We ran r²SCAN+U on Mn23SbO48 (Cmmm, #65) (remark: the magnetic order is undecided) and found that its net spin moment is 0.04 μB per atom.